DFT results

r²SCAN predicts that the O interstitial solute at the 70° (10 -6 -4 1)/(8 -6 -2 -9) asymmetric GB in hcp-Ru (rank 41 among 137 sites, lowest MLIP energy first, solute density 0.99 nm⁻²) (remark: not checked against measurements; it moved off that site as it relaxed) has a solute segregation energy with respect to the most stable solute site in bulk Ru (negative for attraction) of -1.70 eV.